{"formula": "Sb4Se3Te2S", "sg": "Pm, monoclinic", "xc": "PBE+D3(BJ)", "mean separation ⟨d⟩ between tellurium and its 3 closest neighbors [angstrom]": 3.028, "mean separation ⟨d⟩ between sulfur and its 3 closest neighbors [angstrom]": 2.697}
{"formula": "CdSe", "case": "(110) film, about 9 Å thick, with Te for the outermost Se", "xc": "HSE06@PBE", "calculated VBM–CBM gap [eV]": 1.95}
{"formula": "L12 NiPt3", "sg": "Pm-3m, cubic", "case": "Ru incorporated on the Ni sublattice (RuNi), 1 in 8", "xc": "r2SCAN", "remark": "doubtful", "total spin magnetic moment of the cell [μB]": 13.91}
{"formula": "Ru4Te5Se3", "sg": "R3, rhombohedral", "xc": "PET-OMat-S (machine-learned potential)", "S-wave velocity of the polycrystalline material [km/s]": 2.953, "Debye temperature from elastic constants [K]": 354.8}
{"formula": "AgHF2", "sg": "R-3m", "xc": "PBEsol", "calculated lowest direct bandgap [eV]": 1.439}
{"formula": "BeTiB", "sg": "P-6m2, hexagonal", "case": "neutral Ti vacancy (VTi), 24-atom cell, from the pure elements", "xc": "MACE-MPA-0 (machine-learned potential)", "formation enthalpy [eV]": 4.69}
{"formula": "Pt3NiAl4", "sg": "R3, rhombohedral", "case": "neutral Al vacancy (VAl) (next to 6 Al, 2 Ni and 5 Pt), under -0.5% of biaxial strain in the (0001) plane ({111} on the underlying cubic axes), 32-atom cell, from the pure elements", "xc": "r2SCAN", "remark": "doubtful: it includes the strain energy of another functional's geometry", "formation enthalpy [eV]": 3.11}
{"formula": "Li2TiO3", "sg": "C2/c, monoclinic", "xc": "PBEsol", "a [angstrom]": 5.136, "b [angstrom]": 8.558, "lattice parameter c [angstrom]": 5.020, "density [g/cm^3]": 3.560, "mean nearest-neighbour (NN) spacing [angstrom]": 1.981, "conventional unit cell angle β [deg]": 111.9, "measured": "Li2TiO3 (β, C2/c): density 3.412 g/cm³ (ceramic, biphasic sample, nominal 50 mol% Li2TiO3 in Li4SiO4, XRD Rietveld refinement)"}
{"formula": "zinc-blende GaAs (110)", "sg": "F-43m, cubic", "case": "4.0 Å film", "xc": "PBEsol", "EA [eV]": 3.74, "measured": "electron affinity 4.07 eV (single crystal, (110) face, photoelectric threshold minus gap)"}
{"formula": "Si7C", "sg": "P-43m", "case": "N substituting for C, 1 in 4", "xc": "PBE", "a [angstrom]": 5.192, "average bond length at the dopant site (4 nearest neighbors) [angstrom]": 2.029, "change in average atomic volume [%]": -0.115}
{"formula": "Hg3SnS4", "sg": "Cmmm, orthorhombic", "xc": "SevenNet-0 (machine-learned potential)", "remark": "doubtful: it relaxed to a cell whose proportions differ from the given one's by over 8%", "E_form [eV atom⁻¹]": -0.09}
{"formula": "CdCl2-type CoCl2", "xc": "PBE+U", "net magnetization [μ_B/atom]": 1.00}
{"formula": "FeSb2", "sg": "Pnnm", "xc": "WC", "remark": "doubtful: it includes the strain energy of another functional's geometry", "E_form [eV atom⁻¹]": -0.10, "measured": "formation enthalpy -15.1 kJ/mol (298 K)"}
{"formula": "fluorite-type CoSi2 (111)", "sg": "Fm-3m, cubic", "case": "12.2 Å film", "xc": "LDA", "density of states N(E) averaged over approximately EF ± 0.2 eV [states/eV per atom]": 0.509}
{"formula": "MgAg2", "case": "slab model of the (001) surface, about 10 Å thick ({0001} on the underlying hexagonal axes), with Al for the outermost Ag", "xc": "r2SCAN+D3(BJ)", "density of states N(E) averaged over approximately EF ± 0.2 eV [states/eV per atom]": 0.277}
{"formula": "B3AlP2As2 (010)", "sg": "Cm, monoclinic", "case": "3.4 Å film", "xc": "HSE06+D3(BJ)", "calculated lowest direct bandgap [eV]": 2.072}